Computed values

AlNbAs2Cl2 (space group P2/m) was studied in r2SCAN+D3(BJ), where its average Cl-site bond length (3 nearest neighbors) equals 2.549 angstrom.